Computed values

According to r²SCAN, Mo5Sc4C9 (No. 187) has an elastic shear modulus of 122 GPa and a Young modulus of 316 GPa.
At the PBEsol level, Ga9ZnNb4 (No. 65) shows an elastic shear modulus of 81 GPa and a Young modulus of 199 GPa.
At the r²SCAN level, Sn5AuAg2P6 (No. 8) shows an elastic shear modulus of 30 GPa and a Young modulus of 78 GPa.
According to r²SCAN, Th5Sb3 (P4/mmm) has an elastic shear modulus of 27 GPa and a Young modulus of 73 GPa.
According to r²SCAN, BiInAuPt (No. 25) has an elastic shear modulus of 28 GPa and a Young modulus of 77 GPa.
According to r2SCAN+U, Ni5SiO8 (No. 12) has an elastic shear modulus of 68 GPa and a Young modulus of 184 GPa.
According to r²SCAN, anti-bixbyite Mg3P2 has an elastic shear modulus of 36 GPa and a Young modulus of 90 GPa.
According to r2SCAN+rVV10, LiSiB6 (No. 64) has an elastic shear modulus of 150 GPa and a Young modulus of 348 GPa.
According to r²SCAN, RuTc (No. 51) has an elastic shear modulus of 191 GPa and a Young modulus of 481 GPa.
According to r²SCAN, IrInNa2S4 (No. 13) has an elastic shear modulus of 37 GPa and a Young modulus of 92 GPa.
At the r2SCAN+U level, Ni2AgTeO6 (No. 1) shows an elastic shear modulus of 54 GPa and a Young modulus of 146 GPa.
At the r²SCAN level, BeZnGe2N4 (No. 82) shows an elastic shear modulus of 124 GPa and a Young modulus of 308 GPa.
At the r2SCAN+rVV10 level, Mg2NaK3Si2O8 (No. 7) shows an elastic shear modulus of 36 GPa and a Young modulus of 92 GPa.
According to PBEsol, MgCu2GeO4 (No. 10) has an elastic shear modulus of 63 GPa and a Young modulus of 167 GPa.
According to r²SCAN, RuIr2ZnGa2SnGe (Pnn2) has an elastic shear modulus of 73 GPa and a Young modulus of 189 GPa.
According to r²SCAN, Au12Pd5La2 (No. 166) has an elastic shear modulus of 30 GPa and a Young modulus of 84 GPa.
At the r²SCAN level, LiNbO2 (P63/mmc) shows an elastic shear modulus of 111 GPa and a Young modulus of 273 GPa.
At the r²SCAN level, WTa2CN2 (No. 156) shows an elastic shear modulus of 259 GPa and a Young modulus of 629 GPa.
According to r²SCAN, Ga2Pd6La3 (No. 229) has an elastic shear modulus of 38 GPa and a Young modulus of 98 GPa.
According to r2SCAN+rVV10, RhAlSe3 (No. 160) has an elastic shear modulus of 26 GPa and a Young modulus of 67 GPa.
At the r2SCAN+U level, NiNa4O3 (No. 9) shows an elastic shear modulus of 24 GPa and a Young modulus of 62 GPa.
At the r²SCAN level, Co2Fe3Se13 (P21/m) shows an elastic shear modulus of 41 GPa and a Young modulus of 99 GPa.
At the r²SCAN level, Ca3Sc4O8 (Cmcm) shows an elastic shear modulus of 81 GPa and a Young modulus of 206 GPa.
According to r2SCAN+rVV10, In4As3Se (No. 121) has an elastic shear modulus of 12 GPa and a Young modulus of 32 GPa.
At the r²SCAN level, CsGaP2 (P212121) shows an elastic shear modulus of 21 GPa and a Young modulus of 52 GPa.
At the r²SCAN level, Sc3CS2 (No. 164) shows an elastic shear modulus of 86 GPa and a Young modulus of 208 GPa.
According to PBEsol, Re2PaGe (No. 225) has an elastic shear modulus of 29 GPa and a Young modulus of 83 GPa.
At the r2SCAN+rVV10 level, Bi7Pb2Se (No. 160) shows an elastic shear modulus of 10 GPa and a Young modulus of 27 GPa.
According to r²SCAN, LaBaC4 (No. 141) has an elastic shear modulus of 28 GPa and a Young modulus of 74 GPa.
According to r2SCAN+rVV10, Ga2Te5 (No. 124) has an elastic shear modulus of 12 GPa and a Young modulus of 30 GPa.
At the r2SCAN+rVV10 level, HfCdN2 (No. 122) shows an elastic shear modulus of 42 GPa and a Young modulus of 116 GPa.
At the r2SCAN+rVV10 level, Dy6H8S5 (No. 166) shows an elastic shear modulus of 76 GPa and a Young modulus of 182 GPa.